When AlIn$_{4}$As$_{2}$Sb$_{3}$ in No. 44 is calculated with r2SCAN meta-GGA, the formation energy is -0.29 eV/atom.
We ran r2SCAN+D3(BJ) on an isolated sheet of SnTaS$_{4}$ in No. 12 (3 monolayers) (remark: doubtful) and found that its work function is 5.76 eV.
When an arsenic substitutional on tellurium in Cd$_{7}$S$_{3}$Se$_{2}$Te$_{2}$ in No. 44 (substituted fraction x = 1/4) is calculated with r2SCAN meta-GGA, the lattice constant a is 4.206 Å, the lattice constant b is 30.40 Å, the lattice constant c is 6.218 Å, the mean distance from the doped site to its 4 nearest neighbours is 2.601 Å and the change in volume per atom is -1.805 %.
When a lead substitutional on boron in boron nitride in No. 216 (substituted fraction x = 1/27) is calculated with rSCAN, the net spin moment of the cell is 1 μB and the largest spin moment on one atom is 0.144 μB.
When Hf$_{3}$NaO$_{6}$ in No. 8 is calculated with r2SCAN meta-GGA, the density of states within about 0.4 eV of the Fermi level is 0.303 states/eV per atom.
When an isolated sheet of PtHfSe$_{3}$Te in No. 8 (1-layer slab) is calculated with r2SCAN meta-GGA (remark: doubtful), the ionization potential is 4.70 eV.
When Cu$_{8}$Co in No. 139 is calculated with DFT (PBEsol), the bulk modulus is 172 GPa.
When a (110)-oriented W$_{2}$VGe$_{3}$Si$_{3}$ surface in No. 107 (film thickness 9.1 Å) is calculated with vdW-DF-cx, the density of states within about 0.2 eV of the Fermi level is 0.702 states/eV per atom.
We ran HSE06 hybrid DFT on a zinc substitutional on gallium in GaAgSc$_{2}$ in No. 123 (substituted fraction x = 1/8) and found that its substitution energy is 0.53 eV.
When a (110)-oriented SrH$_{4}$N$_{2}$ surface in No. 141 (film thickness 9.6 Å) is calculated with rSCAN, the electron affinity is 1.69 eV.
We ran DFT (PBEsol) on a (10$\bar{1}$0)-oriented Ga$_{2}$Pd$_{2}$ScLa surface in No. 164 (film thickness 15.4 Å) and found that its density of states within about 0.2 eV of the Fermi level is 0.781 states/eV per atom.
When Hf6In2N in P-3m1 is calculated with DFT-LDA, the density of states within about 0.2 eV of the Fermi level is 1.020 states/eV per atom.